* IrO2 (P42/mnm), rutile-type structure, in shear on (110) along [001], other stresses relaxed: r2SCAN (remark: past the first instability in r2SCAN) interatomic distance of the most elongated Ir-O neighbor pair at 31.5% applied shear strain 2.144 Å, interatomic distance of the most elongated Ir-O neighbor pair at 33.9% applied shear strain 2.187 Å, interatomic distance of the most elongated Ir-O neighbor pair at 35% applied shear strain 2.213 Å, interatomic distance of the most elongated Ir-O neighbor pair at 36.8% applied shear strain 2.265 Å, interatomic distance of the most elongated Ir-O neighbor pair at 38.5% applied shear strain 3.125 Å